Task: estimate the r²SCAN-D4//ωB97X-D3(BJ) result for the gas-phase dissociation InMe2(NHtBu) → InMe2 + NHtBu (remark: not checked against measurements).
Answer: bond strength (BDE, 0 K) 2.76 eV

Q: What does B2GP-PLYP-D3(BJ)//ωB97X-D3(BJ) give for the reaction AlH(OH2)(g) → Al(OH2)(g) + H(g) (remark: not checked against measurements; a structure keeps a stray imaginary mode)?
A: The bond strength (BDE, 0 K) is 3.01 eV.

Q: What does B2GP-PLYP-D3(BJ)//ωB97X-D3(BJ) give for the gas-phase dissociation Ni(C2Me2)(CO)2 → Ni(CO)2 + MeC≡CMe (C2Me2: 2-butyne) (remark: not checked against measurements)?
A: The bond strength (BDE, 0 K) is 1.69 eV.

Q: What does CCSD(T)//ωB97X-D3(BJ) give for the reaction HNSi(g) → SiN(g) + H(g) (parent molecule: iminosilylene) (remark: not checked against measurements)?
A: The bond strength (BDE, 0 K) is 5.50 eV.